{"formula": "Sr2TiMnO6", "sg": "P4/mmm", "xc": "PBE", "largest spin moment on one atom [μB]": 2.659}
{"formula": "WMo6C7", "sg": "P-6m2", "case": "V substituting for Mo (site 1 of 3), 16.7% V", "xc": "SCAN", "density of states within about 0.4 eV of the Fermi level [states/eV per atom]": 0.305}